Calculated properties

| formula | symmetry | case | method | remark | result |
|---|---|---|---|---|---|
| aqueous conversion of [WO(OH)3(H2O)2] (distorted octahedral, doublet) to [WO(OH)3(H2O)] (trigonal bipyramidal, doublet) | - | water in the balanced reaction taken as liquid | LC-ωPBE-D3(BJ)/SMD//B3LYP-D4 with no outer waters | not checked against measurements | standard Gibbs energy change at 25 °C -9.9 kJ mol⁻¹ |
| cubic InP | F-43m | interstitial H (H_i), 1E20 defects/cc, defect charge +1, free-carrier scattering off | r²SCAN + T-matrix and Boltzmann transport | this method missed its lab check on dopants that give free carriers; the defect's scattering is probably a little low; rough, as an atom is too loosely held to be harmonic | suppression of the phonon thermal conductivity at room temperature 67 %; defect-induced thermal resistivity at room temperature 31 m K/kW |